Simulation summary

SrReF₆ (space group Fm-3m, No. 225); PBEsol; softest optical mode frequency at q = 0 (negative if unstable): 14.17 1/cm
LaIrRhSnP (space group P4/nmm, No. 129); PET-OMat-S (machine-learned potential); softest optical mode frequency at q = 0 (negative if unstable): 61.78 1/cm
Sc₄Pd₂CuIn (space group R-3m, No. 166); PBEsol; softest optical mode frequency at q = 0 (negative if unstable): 30.12 1/cm
MgPb₂SSe₂ (space group P3m1, No. 156); PET-OMat-S (machine-learned potential); softest optical mode frequency at q = 0 (negative if unstable): 43.86 1/cm
La3SnSb2 (space group Immm); AM05; softest optical mode frequency at q = 0 (negative if unstable): 56.65 1/cm
Ta₃Nb₅ (space group P4/mmm, No. 123); PBEsol; softest optical mode frequency at q = 0 (negative if unstable): 27.72 1/cm
ZrGe₂O₆ (space group P-31m, No. 162); rigid-ion Morse (force field); softest optical mode frequency at q = 0 (negative if unstable): 192.4 1/cm
Nb₂VMo (space group Fm-3m, No. 225); SevenNet-0 (machine-learned potential); softest optical mode frequency at q = 0 (negative if unstable): 51.22 1/cm
Co₂Pt₃ (space group I4/mmm, No. 139); PBEsol; softest optical mode frequency at q = 0 (negative if unstable): 80.35 1/cm
TiTaW4 (space group Cmmm); PET-OMAD-S (machine-learned potential); softest optical mode frequency at q = 0 (negative if unstable): 135.8 1/cm
Ti₅Fe₄Ga (space group P4/mmm, No. 123); PBEsol; softest optical mode frequency at q = 0 (negative if unstable): 67.48 1/cm
InGa4N2As3 (space group R3m); SevenNet-0 (machine-learned potential); softest optical mode frequency at q = 0 (negative if unstable): 33.03 1/cm